compound & symmetry & theory & avg. distance from Nb to its 4 NNs [Å] \\
\hline
Nb$_2$Ca$_3$O$_8$ & C2/m, no. 12 & HSE06 & 1.840 \\
NbBiO$_4$ & C2/c, no. 15 & r2SCAN & 1.899 \\
La2Ta3NbIr4 & C222 & r2SCAN & 2.586 \\
Nb$_2$Ca$_2$O$_7$ & C2/m, no. 12 & r2SCAN & 1.873 \\